crystal & space group & system & functional & ionization energy [eV] \\
\hline
CaF4Mg & - & film, in (001) orientation,, film thickness ~8 Å, plane indexed on the ordered lattice & HSE06 & 9.03 \\
Al4CdSSb4 & R3m & (11-20) facet, 6.5 Å thick & PBEsol & 5.06 \\